AgBa [P6₃/mmc] by r2SCAN+rVV10 => formation enthalpy -0.21 eV/atom
TcV [Pm-3m] by revTPSS => formation enthalpy -0.39 eV/atom
Zr₈PdPb₇O₂₄ [Cm] by B3LYP => formation enthalpy -2.64 eV/atom
InSb₂Se₃ [C2/m] by r2SCAN+rVV10 => formation enthalpy -0.23 eV/atom
Ba₂KAs₅ [Cmc2₁] by r2SCAN+rVV10 => formation enthalpy -0.91 eV/atom
Ni₂₄Ge₈C [Pm-3m], spin polarisation off by DFT (r2SCAN) => formation enthalpy -0.20 eV/atom
Ga₃Ru₄Ta [I4/mmm] by DFT (r2SCAN) => formation enthalpy -0.51 eV/atom
Al16Ge6O32(BO4)(AsO4) [Pm], no spin by DFT (r2SCAN) => formation enthalpy -2.73 eV/atom
Ga₂SiTe [I-42d] by HSE06+D3 => formation enthalpy -0.16 eV/atom
Pd₃Li [Pm-3m] by DFT (r2SCAN) => formation enthalpy -0.25 eV/atom
NbMg₂N₃ [P2₁/c] by DFT (r2SCAN) => formation enthalpy -1.24 eV/atom
HfBaN₂ [P4/nmm] by r2SCANh => formation enthalpy -1.58 eV/atom
ordered Ba₀.₅Ca₀.₅O₂ [P-1] by DFT (r2SCAN) => formation enthalpy -2.06 eV/atom
CoV₃Hf₂ [R-3m] by DFT (r2SCAN) => formation enthalpy -0.15 eV/atom
AuSiP [R3m] by DFT (r2SCAN) => formation enthalpy -0.24 eV/atom
Cu₁₅Si₄ [I-43d] by DFT (r2SCAN) => formation enthalpy -0.08 eV/atom
Bi₄La₅Te [Immm] by DFT (r2SCAN) => formation enthalpy -1.44 eV/atom
Hf₅Pb₅O₁₄ [P1] by r2SCAN+U+rVV10 => formation enthalpy -2.73 eV/atom
V₁₆Zn₁₅CaO₄₈ [P1] by r2SCAN+U => formation enthalpy -2.19 eV/atom
AgSr₄Ba₁₁O₁₆ [I4/mmm] by r2SCAN0 => formation enthalpy -2.57 eV/atom
reidite (zirconium silicate) by DFT (r2SCAN) => formation enthalpy -3.36 eV/atom; vs expt.: ZrSiO4 (zircon, I41/amd): formation enthalpy = -2033.4 kJ/mol (298 K)
Nb₂Sr₃O₇ [Cmcm] by DFT (r2SCAN) => formation enthalpy -3.08 eV/atom
Ga₉Co₄Ti₁₁ [Cmmm] by DFT (r2SCAN) => formation enthalpy -0.50 eV/atom
AgCr(SO4)2 [C2/m] by r2SCAN+rVV10 => formation enthalpy -1.55 eV/atom